Computed values

Calculations on gas-phase silyl group transfer between MoOCl<sub>4</sub> and SiH<sub>4</sub> producing MoO(SiH<sub>3</sub>)Cl<sub>3</sub> and HCl with transition-state theory with Eckart tunneling on ωB97M-V//ωB97X-D3(BJ) (ωB97X-V for some structures) (remark: not checked against measurements) yield a log10 of the reaction efficiency k/k<sub>coll</sub> at 100 °C in the high-pressure limit of -20.5, a log10 of the reaction efficiency k/k<sub>coll</sub> at 200 °C in the high-pressure limit of -17.0, a log10 of the reaction efficiency k/k<sub>coll</sub> at 300 °C in the high-pressure limit of -14.6 and a log10 of the reaction efficiency k/k<sub>coll</sub> at 400 °C in the high-pressure limit of -12.9. Calculations on the gas-phase protolysis Ru(dmpd)2 + HCl → Ru(dmpd)Cl + Hdmpd (Hdmpd: 2,4-dimethyl-1,3-pentadiene, dmpd: 2,4-dimethylpentadienyl) with transition-state theory with Eckart tunneling on ωB97M-V//ωB97X-D3(BJ) (remark: this method missed its lab check on rates) yield a log10 of the reaction efficiency k/k<sub>coll</sub> at 100 °C in the high-pressure limit of -10.4, a log10 of the reaction efficiency k/k<sub>coll</sub> at 200 °C in the high-pressure limit of -9.1, a log10 of the reaction efficiency k/k<sub>coll</sub> at 300 °C in the high-pressure limit of -8.2 and a log10 of the reaction efficiency k/k<sub>coll</sub> at 400 °C in the high-pressure limit of -7.6. With transition-state theory with Eckart tunneling on ωB97M-V//ωB97X-D3(BJ), we obtain for the gas-phase oxidative addition Ir(Me-amd)(CO) + NH3 → IrH(Me-amd)(NH2)(CO) (Me-amd: N,N'-dimethylacetamidinate) (remark: this method missed its lab check on rates; overstated, as the saddle lies below the reactants; may be far slower at low pressure) a log10 of the reaction efficiency k/k<sub>coll</sub> at 100 °C in the high-pressure limit of 0.0, a log10 of the reaction efficiency k/k<sub>coll</sub> at 200 °C in the high-pressure limit of -0.3, a log10 of the reaction efficiency k/k<sub>coll</sub> at 300 °C in the high-pressure limit of -0.8 and a log10 of the reaction efficiency k/k<sub>coll</sub> at 400 °C in the high-pressure limit of -1.3. With transition-state theory on r2SCAN+rVV10, we obtain for the reaction C5H7O2* + H2 → Hacac + H* at a full inhibitor layer of acetylacetone (enol) (bound by Hacac + OH* → C5H7O2* + H2O; 2.0 per nm²) on a-TiO<sub>2</sub> (4.1 OH/nm²) (1.46 nm² cell, gas at 10 Pa) (remark: this method missed its lab check on layers' densities and losses; one patch of a glass that a learned potential made) a base-10 logarithm of the reactive sticking coefficient, 250 °C of -19.3. Calculations on the gas-phase reaction HfCp2Cl2 + B(OH)(OSiH3)2 → Hf(OB(OSiH3)2)Cp2Cl + HCl (second reactant: a molecular model of boron's hydroxyl; surface modeled: silica) with transition-state theory with Eckart tunneling on ωB97M-V//ωB97X-D3(BJ) (remark: not checked against measurements) yield a log10 of the reaction efficiency k/k<sub>coll</sub> at 100 °C in the high-pressure limit of -10.4, a log10 of the reaction efficiency k/k<sub>coll</sub> at 200 °C in the high-pressure limit of -9.8, a log10 of the reaction efficiency k/k<sub>coll</sub> at 300 °C in the high-pressure limit of -9.4 and a log10 of the reaction efficiency k/k<sub>coll</sub> at 400 °C in the high-pressure limit of -9.1. With transition-state theory on rev-vdW-DF2//r2SCAN+rVV10, we obtain for the reaction MoO2Cl2 → MoO2Cl* + Cl* at a full inhibitor layer of chlorotrimethylsilane (bound by SiMe3Cl → SiC3H9* + Cl*; 2.0 per nm²), less one molecule per cell, on clean (110) facet of Mo (1.54 nm² cell, gas at 10 Pa) (remark: not checked against measurements; an upper limit; with estimated vibrations) a base-10 logarithm of the reactive sticking coefficient, 400 °C of 0.0. With transition-state theory on optB88-vdW//r2SCAN+rVV10, we obtain for the reaction Hf(NO3)4 → HfN4O12* (with its ring open) on clean (111) facet of Cu (0.88 nm² cell, gas at 10 Pa) (remark: r2SCAN+rVV10 missed its lab check on sticking probabilities; an upper limit; no saddle was found) a base-10 logarithm of the reactive sticking coefficient, 250 °C of 0.0. Calculations on the reaction [C5H7O2]* + Ru(PhEt)(Et-chd) → [C5H7O2]Ru(PhEt)* + Et-chd (Ru(PhEt)(Et-chd) = (1-ethyl-1,4-cyclohexadiene)(ethylbenzene)ruthenium) at a full inhibitor layer of acetylacetone (enol) (bound by Hacac + NH2* → C5H7O2* + NH3; 3.4 per nm²) on amorphous Si<sub>3</sub>N<sub>4</sub> surface with 4.3 NH<sub>2</sub> nm⁻² and 4.3 NH nm⁻² (1.16 nm² cell, gas at 10 Pa) with transition-state theory on r2SCAN+rVV10 (remark: not checked against measurements; from a constrained structure, not a true saddle; its edge-sharing tetrahedra may be unusually reactive; one patch of a glass that a learned potential made; the products lie above the transition state; the slab has a lower form; with estimated vibrations) yield a base-10 logarithm of the reactive sticking coefficient, 250 °C of -24.6. Calculations on the reaction O-H* + Ta(NMe2)5 → O-Ta(NMe2)4* + HNMe2 (Ta(NMe2)5 = pentakis(dimethylamido)tantalum) on a-HfO<sub>2</sub> (6.7 OH/nm²) (1.19 nm² cell, gas at 10 Pa) with transition-state theory on r2SCAN+rVV10 (remark: this method missed its lab check on sticking probabilities; a lower, reacted state exists; an upper limit; no saddle was found; one patch of a glass that a learned potential made) yield a base-10 logarithm of the reactive sticking coefficient, 250 °C of 0.0. Calculations on the reaction O-H* + Hf(NO3)4 → O-Hf(NO3)3* + HNO3 on a-WO<sub>3</sub> surface (4.1 OH nm⁻²) representing the native oxide of tungsten (1.46 nm² cell, gas at 10 Pa) with transition-state theory on ωB97M-V//r2SCAN+rVV10 (remark: r2SCAN+rVV10 missed its lab check on sticking probabilities; a higher saddle may lie on the way; an upper limit; no saddle was found; one patch of a glass that a learned potential made; the path is probably at a poor site) yield a base-10 logarithm of the reactive sticking coefficient, 250 °C of 0.0. Calculations on the reaction PhSH → SPh* + H* (by S-H scission; PhSH = benzenethiol) on bare W(110) (1.13 nm² cell, gas at 10 Pa) with transition-state theory on optB88-vdW//r2SCAN+rVV10 (remark: r2SCAN+rVV10 missed its lab check on sticking probabilities; an upper limit; no saddle was found) yield a base-10 logarithm of the reactive sticking coefficient, 250 °C of 0.0. With transition-state theory on r2SCAN+rVV10, we obtain for the reaction Ru(EtCp)2 → C14H17Ru* + H* (by C-H scission, on the surface's metal atoms; Ru(EtCp)2 = bis(ethylcyclopentadienyl)ruthenium) at a full inhibitor layer of hexanethiol (bound by HexSH → C6H13S* + ½ H2; 5.6 per nm²) on bare TiN(100) (1.78 nm² cell, gas at 10 Pa) (remark: not checked against measurements; from a constrained structure, not a true saddle; with estimated vibrations) a base-10 logarithm of the reactive sticking coefficient, 250 °C of -67.0.